Within r2SCAN, AgRhY4 in F-43m is found to have a theoretical density of 6.12 g/cm³, a signed distance to the hull of all other phases (positive above) of 3 meV atom⁻¹, a cohesive energy Ec of 4.58 eV atom⁻¹ and a DOS at EF of 0.85 per eV per atom.
As measured, Cs2S2O6 (hexagonal K1_2, P6322) has a density of 3.49 g/cm³. Cs2S2O6 in P63mc was studied in r2SCAN, where its theoretical density equals 3.48 g/cm³, its signed distance to the hull of all other phases (positive above) equals 17 meV atom⁻¹ and its cohesive energy Ec equals 4.19 eV atom⁻¹.
Sc3AsTe3 in Pm-3m was studied in r²SCAN+rVV10, where its theoretical density equals 5.31 g/cm³, its signed distance to the hull of all other phases (positive above) equals 138 meV atom⁻¹, its cohesive energy Ec equals 4.67 eV atom⁻¹ and its DOS at EF equals 0.20 per eV per atom.
Pb2SeBr2 in P-3m1 was studied in r²SCAN+rVV10, where its theoretical density equals 6.66 g/cm³, its signed distance to the hull of all other phases (positive above) equals 33 meV atom⁻¹ and its cohesive energy Ec equals 3.24 eV atom⁻¹.
Hf36C30F in C2/m (ISPIN = 1) was studied in r2SCAN, where its theoretical density equals 12.51 g/cm³, its cohesive energy Ec equals 7.93 eV atom⁻¹ and its DOS at EF equals 0.216 per eV per atom.
weberite-type CrNiAg2F7 in Imma was studied in r²SCAN+U, where its theoretical density equals 5.32 g/cm³ and its signed distance to the hull of all other phases (positive above) equals 9 meV atom⁻¹.
Within r2SCAN, Ir17MnMg36 in P4/mmm is found to have a theoretical density of 7.73 g/cm³, a signed distance to the hull of all other phases (positive above) of 39 meV atom⁻¹, a cohesive energy Ec of 3.78 eV atom⁻¹ and a DOS at EF of 0.31 per eV per atom.
Within r2SCAN, Nd4LiSe5 in I4/m is found to have a theoretical density of 6.27 g/cm³, a signed distance to the hull of all other phases (positive above) of 1 meV atom⁻¹ and a DOS at EF of 0.33 per eV per atom.
DyPdIn5 in P4/mmm was studied in r2SCAN, where its theoretical density equals 8.62 g/cm³, its signed distance to the hull of all other phases (positive above) equals 3 meV atom⁻¹ and its DOS at EF equals 0.40 per eV per atom.
Within r2SCAN, La2Zn7Ga in P4mm is found to have a theoretical density of 6.90 g/cm³, a signed distance to the hull of all other phases (positive above) of 5 meV atom⁻¹, a cohesive energy Ec of 2.53 eV atom⁻¹ and a DOS at EF of 0.54 per eV per atom.
Nb7TaLi8O24 in R3 was studied in r2SCAN, where its theoretical density equals 4.99 g/cm³, its signed distance to the hull of all other phases (positive above) equals 0 meV atom⁻¹ and its cohesive energy Ec equals 6.16 eV atom⁻¹.
Within r2SCAN, UCd2O5 in C2/c is found to have a theoretical density of 7.70 g/cm³, a signed distance to the hull of all other phases (positive above) of 22 meV atom⁻¹ and a cohesive energy Ec of 5.01 eV atom⁻¹.
Within r2SCAN, MnSc2O4 in Imma is found to have a theoretical density of 4.05 g/cm³, a signed distance to the hull of all other phases (positive above) of 88 meV atom⁻¹ and a cohesive energy Ec of 6.45 eV atom⁻¹.
MgCaSi in Pnma was studied in r2SCAN, where its theoretical density equals 2.25 g/cm³, its signed distance to the hull of all other phases (positive above) equals -80 meV atom⁻¹ and its cohesive energy Ec equals 3.33 eV atom⁻¹.
Within r2SCAN, CaK4F6 in R-3c is found to have a theoretical density of 2.62 g/cm³, a signed distance to the hull of all other phases (positive above) of 29 meV atom⁻¹ and a cohesive energy Ec of 4.24 eV atom⁻¹.
Within r2SCAN, Sr2BaO3 in P-3m1 is found to have a theoretical density of 5.40 g/cm³, a signed distance to the hull of all other phases (positive above) of 20 meV atom⁻¹ and a cohesive energy Ec of 5.24 eV atom⁻¹.